Relaxed structures from a DFT study of the ligand transfer F* + SiCl(CH3)3 → Cl* + SiF(CH3)3, which hands Cl to a top In atom (originally bonded to 6 F) on InF3(01-12)

They can include metastable forms and reference structures, such as a clean host or a free molecule. Learned potentials proposed many of the starting structures, and made any amorphous part.

A slab (C3ClF72H9In24Si), relaxed in r2SCAN+rVV10 with the first 24 atoms held:
110
Lattice="11.4597 0 0 5.7299 10.2496 0 0 0 27.5" pbc="T T F"
F 4.925 1.24 6.003
F 10.655 1.24 6.003
F 7.801 6.435 6
F 13.531 6.436 6
F 10.554 8.828 6.565
F 16.284 8.828 6.565
F 7.689 9.105 6.56
F 13.419 9.105 6.56
F 5.389 3.709 6.727
F 11.118 3.709 6.727
F 2.524 3.971 6.723
F 8.254 3.971 6.723
In 0.406 0.037 7.272
In 6.136 0.037 7.272
F 1.966 1.437 7.312
F 7.696 1.437 7.312
In 3.796 2.465 7.317
In 9.526 2.465 7.317
In 6.662 5.218 7.319
In 12.392 5.218 7.319
F 4.825 6.239 7.313
F 10.555 6.239 7.314
In 9 7.645 7.278
In 14.73 7.645 7.277
F 4.728 0.994 8.483
F 10.468 1.009 8.488
F 7.556 6.723 8.463
F 13.291 6.716 8.462
F 9.644 8.373 9.117
F 15.351 8.37 9.129
F 6.767 9.615 9.142
F 12.485 9.566 9.123
F 3.71 3.329 9.204
F 9.436 3.34 9.195
F 6.612 4.3 9.183
F 12.357 4.298 9.186
F 5.824 6.744 10.512
F 11.579 6.754 10.506
F 3.013 0.853 10.642
F 8.724 0.854 10.597
F 8.788 5.89 10.601
F 14.512 5.9 10.621
F 5.948 1.744 10.712
F 11.687 1.74 10.765
In 9.811 2.546 11.088
In 4.088 2.556 11.109
In 6.939 5.099 11.092
In 12.666 5.092 11.102
In 9.794 7.63 11.068
In 15.514 7.641 11.09
In 12.658 10.217 11.099
In 6.951 10.214 11.153
F 7.924 8.413 11.442
F 10.81 4.295 11.546
F 13.657 8.453 11.504
F 5.094 4.292 11.587
F 10.866 9.321 11.608
F 16.596 9.331 11.584
F 2.316 3.446 11.696
F 8.036 3.441 11.668
F 7.246 5.898 13.005
F 13.006 5.899 13.011
F 10.189 6.823 12.959
F 4.42 6.873 13.006
F 1.405 0.526 13.15
F 7.113 0.641 13.069
F 4.262 1.821 13.068
F 9.93 1.838 13.055
F 6.329 3.478 13.74
F 12.004 3.521 13.703
F 9.036 9.116 13.744
F 14.918 9.229 13.729
In 10.12 7.701 14.83
F 11.964 8.722 14.786
In 4.888 2.539 14.908
In 10.568 2.58 14.884
F 3.317 3.932 14.914
F 9.043 4.003 14.895
In 7.197 5 14.879
In 12.949 4.966 14.869
In 4.329 7.725 14.898
In 13.475 10.165 14.908
F 6.173 8.703 15.009
In 7.73 10.095 15.076
F 11.862 1.119 15.516
F 5.571 6.18 15.481
F 11.36 6.2 15.486
F 8.458 6.528 15.453
F 14.208 6.473 15.497
F 6.16 1.05 15.645
F 3.337 1.352 15.645
F 9.009 1.405 15.629
F 6.084 3.737 16.203
F 11.807 3.745 16.186
F 9.196 8.946 16.21
F 14.653 8.957 16.204
H 2.63 2.805 17.445
H 4.678 0.385 17.653
Cl 7.057 10.003 17.933
C 2.462 2.689 18.516
C 4.41 0.291 18.705
H 12.91 3.036 18.731
Si 2.703 0.927 19.039
H 3.168 3.333 19.049
H 10.223 9.487 18.978
H 5.133 0.858 19.299
C 2.2 0.66 20.808
H 1.171 0.98 20.979
H 8.012 9.859 21.089
H 2.848 1.239 21.471

A slab (C3ClF72H9In24Si), relaxed in r2SCAN+rVV10 with the first 24 atoms held:
110
Lattice="11.4597 0 0 5.7299 10.2496 0 0 0 27.5" pbc="T T F"
F 4.925 1.24 6.003
F 10.655 1.24 6.003
F 7.801 6.435 6
F 13.531 6.436 6
F 10.554 8.828 6.565
F 16.284 8.828 6.565
F 7.689 9.105 6.56
F 13.419 9.105 6.56
F 5.389 3.709 6.727
F 11.118 3.709 6.727
F 2.524 3.971 6.723
F 8.254 3.971 6.723
In 0.406 0.037 7.272
In 6.136 0.037 7.272
F 1.966 1.437 7.312
F 7.696 1.437 7.312
In 3.796 2.465 7.317
In 9.526 2.465 7.317
In 6.662 5.218 7.319
In 12.392 5.218 7.319
F 4.825 6.239 7.313
F 10.555 6.239 7.314
In 9 7.645 7.278
In 14.73 7.645 7.277
F 4.726 0.99 8.482
F 10.463 1.007 8.487
F 7.557 6.722 8.463
F 13.291 6.716 8.462
F 9.643 8.371 9.118
F 15.358 8.366 9.127
F 6.764 9.619 9.144
F 12.488 9.563 9.119
F 3.711 3.325 9.206
F 9.437 3.34 9.196
F 6.615 4.3 9.185
F 12.355 4.295 9.183
F 5.828 6.74 10.518
F 11.572 6.747 10.502
F 3.015 0.848 10.645
F 8.729 0.852 10.603
F 8.788 5.885 10.607
F 14.517 5.895 10.614
F 5.949 1.742 10.704
F 11.687 1.738 10.755
In 9.815 2.546 11.088
In 4.089 2.551 11.111
In 6.941 5.093 11.098
In 12.67 5.093 11.096
In 9.791 7.628 11.071
In 15.517 7.636 11.091
In 12.66 10.214 11.092
In 6.95 10.215 11.158
F 7.919 8.412 11.439
F 13.651 8.442 11.478
F 5.098 4.285 11.589
F 10.82 4.289 11.557
F 10.869 9.317 11.606
F 16.598 9.326 11.593
F 2.318 3.446 11.693
F 8.041 3.437 11.676
F 7.25 5.887 13.014
F 13.005 5.899 13.007
F 4.407 6.84 12.999
F 10.192 6.817 12.96
F 1.42 0.576 13.144
F 7.11 0.645 13.059
F 4.27 1.822 13.07
F 9.955 1.836 13.056
F 12.027 3.511 13.715
F 9.038 9.103 13.723
F 14.877 9.195 13.7
F 6.325 3.475 13.755
In 10.12 7.699 14.828
F 6.173 8.708 14.759
F 11.968 8.708 14.776
In 4.879 2.53 14.922
In 10.586 2.577 14.886
F 3.328 3.947 14.92
F 9.053 3.999 14.919
In 7.199 4.996 14.892
In 12.961 4.974 14.867
In 4.339 7.725 14.876
In 13.467 10.155 14.892
In 7.726 10.077 15.047
F 5.602 6.22 15.513
F 11.359 6.192 15.48
F 8.46 6.532 15.46
F 14.211 6.49 15.494
F 6.166 1.047 15.641
F 11.878 1.114 15.58
F 3.307 1.354 15.622
F 9.013 1.396 15.59
F 6.075 3.744 16.21
F 11.821 3.746 16.194
F 9.212 8.975 16.193
F 14.692 8.982 16.188
H 1.973 2.412 17.462
H 10.121 1.11 17.602
Cl 6.769 9.364 17.737
C 10.494 1.501 18.549
C 2.087 2.048 18.482
H 10.505 2.592 18.492
H 3.072 1.591 18.586
Si 0.738 0.855 18.914
H 2.031 2.908 19.155
H 9.782 1.207 19.323
C 0.893 0.241 20.662
H 5.883 9.717 20.875
H 7.614 10.078 20.853
H 0.729 1.066 21.36

A slab (C3ClF72H9In24Si), relaxed in r2SCAN+rVV10 with the first 24 atoms held:
110
Lattice="11.4597 0 0 5.7299 10.2496 0 0 0 27.5" pbc="T T F"
F 4.925 1.24 6.003
F 10.655 1.24 6.003
F 7.801 6.435 6
F 13.531 6.436 6
F 10.554 8.828 6.565
F 16.284 8.828 6.565
F 7.689 9.105 6.56
F 13.419 9.105 6.56
F 5.389 3.709 6.727
F 11.118 3.709 6.727
F 2.524 3.971 6.723
F 8.254 3.971 6.723
In 0.406 0.037 7.272
In 6.136 0.037 7.272
F 1.966 1.437 7.312
F 7.696 1.437 7.312
In 3.796 2.465 7.317
In 9.526 2.465 7.317
In 6.662 5.218 7.319
In 12.392 5.218 7.319
F 4.825 6.239 7.313
F 10.555 6.239 7.314
In 9 7.645 7.278
In 14.73 7.645 7.277
F 4.727 0.991 8.481
F 10.466 1.007 8.488
F 7.557 6.723 8.463
F 13.292 6.716 8.462
F 9.644 8.377 9.115
F 15.354 8.368 9.129
F 6.765 9.613 9.141
F 12.484 9.565 9.123
F 3.712 3.324 9.208
F 9.432 3.337 9.196
F 6.611 4.301 9.185
F 12.36 4.294 9.183
F 5.825 6.74 10.515
F 11.576 6.748 10.497
F 3.015 0.849 10.637
F 8.724 0.848 10.603
F 8.783 5.885 10.602
F 14.514 5.895 10.619
F 5.946 1.739 10.712
F 11.683 1.735 10.763
In 4.086 2.55 11.115
In 9.809 2.544 11.09
In 6.936 5.094 11.097
In 12.667 5.09 11.098
In 9.792 7.625 11.06
In 15.514 7.637 11.089
In 12.657 10.213 11.1
In 6.952 10.212 11.152
F 7.924 8.411 11.441
F 10.809 4.293 11.538
F 13.653 8.445 11.495
F 5.095 4.284 11.596
F 10.868 9.31 11.612
F 16.6 9.324 11.591
F 2.315 3.443 11.699
F 8.034 3.437 11.671
F 10.187 6.81 12.949
F 7.246 5.889 13.014
F 13.003 5.9 13.006
F 4.418 6.855 13.001
F 1.436 0.555 13.136
F 7.107 0.633 13.071
F 4.268 1.809 13.073
F 9.923 1.84 13.059
F 11.992 3.527 13.697
F 9.04 9.107 13.739
F 14.9 9.213 13.717
F 6.33 3.467 13.756
In 10.127 7.689 14.814
F 11.969 8.71 14.798
In 4.881 2.525 14.92
In 10.567 2.584 14.888
F 3.337 3.945 14.873
F 9.046 4.011 14.917
In 7.192 4.996 14.89
In 12.961 4.958 14.861
In 4.339 7.723 14.883
F 6.192 8.689 14.885
In 13.477 10.161 14.909
In 7.729 10.097 15.059
F 11.825 1.083 15.494
F 5.586 6.198 15.51
F 11.355 6.18 15.477
F 8.463 6.528 15.47
F 14.211 6.477 15.487
F 8.999 1.412 15.628
F 6.155 1.036 15.653
F 3.31 1.364 15.653
F 6.077 3.736 16.211
F 11.845 3.722 16.181
F 9.212 8.947 16.2
F 14.677 8.961 16.197
H 4.637 0.051 17.821
Cl 6.907 9.919 17.816
H 8.97 7.345 18.042
H 3.872 1.358 18.735
C 4.184 0.312 18.777
C 8.792 7.652 19.072
Si 8.469 9.475 19.182
H 7.938 7.09 19.454
H 4.942 0.22 19.561
H 9.667 7.381 19.67
C 7.737 9.929 20.831
H 1.774 0.744 20.882
H 6.821 9.37 21.027
H 8.449 9.701 21.629

A slab (C3ClF72H9In24Si), relaxed in r2SCAN+rVV10 with the first 24 atoms held:
110
Lattice="11.4597 0 0 5.7299 10.2496 0 0 0 27.5" pbc="T T F"
F 4.925 1.24 6.003
F 10.655 1.24 6.003
F 7.801 6.435 6
F 13.531 6.436 6
F 10.554 8.828 6.565
F 16.284 8.828 6.565
F 7.689 9.105 6.56
F 13.419 9.105 6.56
F 5.389 3.709 6.727
F 11.118 3.709 6.727
F 2.524 3.971 6.723
F 8.254 3.971 6.723
In 0.406 0.037 7.272
In 6.136 0.037 7.272
F 1.966 1.437 7.312
F 7.696 1.437 7.312
In 3.796 2.465 7.317
In 9.526 2.465 7.317
In 6.662 5.218 7.319
In 12.392 5.218 7.319
F 4.825 6.239 7.313
F 10.555 6.239 7.314
In 9 7.645 7.278
In 14.73 7.645 7.277
F 4.73 0.995 8.483
F 10.463 0.998 8.484
F 7.549 6.723 8.463
F 13.288 6.714 8.462
F 15.342 8.345 9.147
F 9.628 8.373 9.124
F 6.777 9.59 9.126
F 12.49 9.565 9.12
F 9.455 3.346 9.194
F 3.719 3.353 9.192
F 6.612 4.296 9.178
F 12.347 4.311 9.193
F 11.586 6.78 10.531
F 3.005 0.886 10.603
F 8.727 0.882 10.587
F 8.801 5.919 10.593
F 14.513 5.931 10.648
F 5.839 6.782 10.553
F 5.957 1.769 10.69
F 11.697 1.772 10.718
In 4.097 2.577 11.093
In 9.826 2.561 11.099
In 6.95 5.113 11.069
In 12.67 5.109 11.104
In 9.8 7.653 11.089
In 15.52 7.665 11.141
In 6.948 10.242 11.108
In 12.663 10.24 11.086
F 7.956 8.484 11.52
F 5.105 4.31 11.581
F 10.826 4.302 11.59
F 13.67 8.5 11.558
F 10.86 9.362 11.587
F 16.593 9.384 11.558
F 2.325 3.462 11.684
F 8.051 3.459 11.657
F 7.13 0.671 13.048
F 4.256 1.811 13.035
F 7.288 5.888 12.97
F 12.958 5.885 13.028
F 10.16 6.872 12.997
F 1.385 0.626 13.099
F 9.973 1.84 13.06
F 4.363 6.952 13.072
F 6.356 3.42 13.705
F 12.075 3.439 13.748
F 15.014 9.307 13.828
F 9.139 9.194 13.853
F 11.954 8.702 14.709
In 7.235 4.947 14.816
F 6.225 8.694 14.836
In 4.873 2.542 14.876
In 10.598 2.541 14.914
F 3.385 4.012 14.85
F 9.102 3.998 14.865
In 12.972 4.952 14.88
In 10.135 7.686 14.901
In 13.442 10.177 14.888
In 4.35 7.76 15.026
In 7.686 10.171 14.968
F 5.576 6.084 15.321
F 8.466 6.491 15.42
F 11.375 6.171 15.519
F 14.204 6.481 15.518
F 6.084 1.015 15.608
F 8.983 1.43 15.624
F 3.213 1.486 15.564
F 11.808 1.027 15.678
F 6.118 3.697 16.171
F 11.845 3.712 16.203
F 14.453 8.968 16.235
Cl 9.064 8.999 16.792
F 5.088 7.798 17.207
H 4.022 4.96 17.347
H 6.894 5.093 17.928
H 7.598 6.723 18.002
H 14.324 5.978 18.228
C 3.851 5.514 18.273
C 6.887 6.04 18.473
Si 5.186 6.772 18.503
H 3.856 4.798 19.099
H 7.241 5.839 19.487
H 15.403 8.404 19.861
C 4.902 7.889 19.952
H 5.686 8.645 20.027
H 4.894 7.324 20.887

A slab (C3ClF72H9In24Si), relaxed in r2SCAN+rVV10 with the first 24 atoms held:
110
Lattice="11.4597 0 0 5.7299 10.2496 0 0 0 27.5" pbc="T T F"
F 4.925 1.24 6.003
F 10.655 1.24 6.003
F 7.801 6.435 6
F 13.531 6.436 6
F 10.554 8.828 6.565
F 16.284 8.828 6.565
F 7.689 9.105 6.56
F 13.419 9.105 6.56
F 5.389 3.709 6.727
F 11.118 3.709 6.727
F 2.524 3.971 6.723
F 8.254 3.971 6.723
In 0.406 0.037 7.272
In 6.136 0.037 7.272
F 1.966 1.437 7.312
F 7.696 1.437 7.312
In 3.796 2.465 7.317
In 9.526 2.465 7.317
In 6.662 5.218 7.319
In 12.392 5.218 7.319
F 4.825 6.239 7.313
F 10.555 6.239 7.314
In 9 7.645 7.278
In 14.73 7.645 7.277
F 4.728 0.992 8.481
F 10.462 0.996 8.484
F 7.549 6.724 8.463
F 13.286 6.719 8.46
F 15.348 8.348 9.145
F 9.629 8.37 9.127
F 6.778 9.587 9.125
F 12.494 9.562 9.116
F 9.459 3.345 9.195
F 3.723 3.35 9.193
F 6.615 4.299 9.18
F 12.351 4.316 9.195
F 11.591 6.781 10.537
F 3.009 0.887 10.6
F 8.735 0.88 10.59
F 8.804 5.92 10.593
F 14.516 5.931 10.64
F 5.845 6.783 10.559
F 5.961 1.771 10.682
F 11.7 1.771 10.713
In 4.1 2.576 11.096
In 9.831 2.562 11.099
In 6.954 5.111 11.073
In 12.676 5.111 11.11
In 9.803 7.653 11.092
In 15.523 7.666 11.136
In 6.952 10.241 11.105
In 12.666 10.242 11.078
F 7.963 8.488 11.529
F 13.672 8.501 11.549
F 5.109 4.31 11.584
F 10.831 4.303 11.59
F 10.865 9.363 11.583
F 16.6 9.381 11.564
F 2.328 3.462 11.686
F 8.056 3.455 11.655
F 7.131 0.673 13.041
F 4.274 1.809 13.036
F 7.303 5.88 12.973
F 12.973 5.897 13.034
F 10.171 6.873 13
F 1.409 0.654 13.085
F 9.983 1.839 13.064
F 4.346 6.934 13.061
F 6.37 3.414 13.705
F 12.074 3.46 13.748
F 9.167 9.2 13.85
F 14.999 9.288 13.818
F 6.228 8.709 14.731
F 11.957 8.702 14.736
F 3.389 4.011 14.809
In 7.239 4.943 14.824
In 10.612 2.543 14.915
In 4.881 2.552 14.879
F 9.104 3.982 14.878
In 12.989 4.962 14.886
In 10.137 7.682 14.906
In 7.695 10.171 14.945
In 13.445 10.182 14.875
In 4.366 7.75 15.006
F 5.591 6.098 15.304
F 8.483 6.477 15.425
F 11.387 6.173 15.523
F 6.099 1.023 15.61
F 9.007 1.41 15.632
F 3.222 1.485 15.558
F 14.235 6.466 15.571
F 11.815 1.016 15.677
F 6.123 3.705 16.173
F 11.865 3.707 16.205
F 14.466 8.974 16.229
Cl 9.025 8.993 16.789
F 5.213 7.928 17.131
H 9.778 0.35 17.964
H 11.493 0.399 18.387
H 13.907 7.915 18.396
Si 4.842 8.385 18.68
C 16.254 10.233 18.672
H 14.771 6.487 18.98
C 14.688 7.572 19.075
H 7.202 8.127 19.345
H 6.311 6.618 19.563
H 10.275 0.369 19.664
C 6.25 7.703 19.671
H 14.378 7.794 20.1
H 6.128 7.927 20.733
